{"formula": "polar orthorhombic (Pca21) Hf0.5Zr0.5O2 with La on 12.5% of the cation sites and F on 6.25% of the anion sites", "case": "stress-free, one quasi-random Hf14Zr14La4O60F4 cell, single domain, axis 1 the long one and 3 along the polarization as counted from fluorite", "xc": "HSE", "remark": "not checked against measurements", "elastic modulus C44 [GPa]": 81, "elastic modulus C55 [GPa]": 64, "elastic modulus C66 [GPa]": 94}
{"formula": "La/W co-substituted Pca2₁ Hf0.5Zr0.5O2 (La on 6.25% of cation sites, W on 3.12% of cation sites)", "case": "mechanically free, single Zr15Hf14La2WO64 SQS, monodomain, long axis as 1, polarization as 3, sign of P taken from the fluorite reference", "xc": "DFT-LDA", "remark": "not checked against measurements", "elastic modulus C44 [GPa]": 86, "elastic modulus C55 [GPa]": 86, "elastic modulus C66 [GPa]": 122}
{"formula": "polar orthorhombic (Pca21) ZrO2 with N on 1.56% of the anion sites and Cl on 1.56% of the anion sites", "case": "stress-free, Zr32O62NCl cell, single domain, axis 1 the long one and 3 along the polarization as counted from fluorite", "xc": "r²SCAN", "remark": "not checked against measurements", "elastic modulus C44 [GPa]": 82, "elastic modulus C55 [GPa]": 80, "elastic modulus C66 [GPa]": 116}
{"formula": "Y/V co-substituted Pca2₁ Hf0.5Zr0.5O2 (Y on 9.38% of cation sites, V on 9.38% of cation sites)", "case": "mechanically free, single Hf13Zr13Y3V3O64 SQS, monodomain, long axis as 1, polarization as 3, sign of P taken from the fluorite reference", "xc": "GGA-PBEsol", "remark": "not checked against measurements; the polar phase is strongly distorted", "elastic modulus C44 [GPa]": 50, "elastic modulus C55 [GPa]": 16, "elastic modulus C66 [GPa]": 61}
{"formula": "polar orthorhombic Pca21 phase of ZrO2 codoped with nitrogen on 3.12% and chlorine on 3.12% of the anion sites", "case": "zero external stress, Zr32O60N2Cl2 periodic cell, one domain, index 1 for the long axis and 3 for the polar axis, pointing along P relative to fluorite", "xc": "GGA-PBEsol", "remark": "not checked against measurements", "elastic modulus C44 [GPa]": 76, "elastic modulus C55 [GPa]": 80, "elastic modulus C66 [GPa]": 112}
{"formula": "Y,Si-codoped polar orthorhombic (Pca2_1) ZrO2 with Y on 12.5% and Si on 6.25% of the cation sites and compensating vacancies on 3.12% of the O sites", "case": "mechanically free, single Zr26Y4Si2O62 SQS, monodomain, long axis as 1, polarization as 3, sign of P taken from the fluorite reference", "xc": "r2SCAN+rVV10", "remark": "not checked against measurements", "elastic modulus C44 [GPa]": 56, "elastic modulus C55 [GPa]": 58, "elastic modulus C66 [GPa]": 87}
{"formula": "Pca2₁ Hf0.5Zr0.5O2 with 6.25% Sn on the cation sites", "case": "Hf15Zr15Sn2O64 SQS (one configuration), (111) film, in-plane strain -2% biaxial, single domain, long axis labelled 1, polarization axis labelled 3 with its sense taken from the fluorite parent", "xc": "r2SCAN+rVV10", "remark": "not checked against measurements", "elastic modulus C44 [GPa]": 97, "elastic modulus C55 [GPa]": 102, "elastic modulus C66 [GPa]": 142}